- tungsten disilicide (WSi₂) in No. 139, P interstitial, in equilibrium with PH₃ and H₂ at 1 bar each, compound phases excluded: r2SCAN+rVV10 on rescaled r2SCAN geometries (remark: not checked against measurements) log₁₀ solubility of P (P/host atomic ratio) at 100 °C -86.1, log₁₀ solubility of P (P/host atomic ratio) at 400 °C -47.3, log₁₀ solubility of P (P/host atomic ratio) at 800 °C -29.2
- Al in Fm-3m, P trapped at a vacancy, vacancies in equilibrium, under 1 bar each of PH3 and H2, if no compound forms: r2SCAN+rVV10 on rescaled r2SCAN geometries (remark: not checked against measurements; beyond the dilute limit, so only a formal value) log₁₀ solubility of P (P/host atomic ratio) at 400 °C -0.6, log₁₀ solubility of P (P/host atomic ratio) at 800 °C 0.8
- ditantalum nitride (Ta₂N) in No. 162, P interstitial, P on the N site with the host atom pushed off it, p(PH₃) = p(H₂) = 1 bar, assuming no compound formation: RPBE on rescaled r2SCAN geometries (remark: not checked against measurements; the lowest interstitial has a host atom off its site, which may take a high barrier to reach; in the undisturbed crystal it would dissolve less, bind to vacancies more strongly and perhaps move faster) log₁₀ solubility of P (P/host atomic ratio) at 100 °C -32.4, log₁₀ solubility of P (P/host atomic ratio) at 400 °C -17.8, log₁₀ solubility of P (P/host atomic ratio) at 800 °C -10.9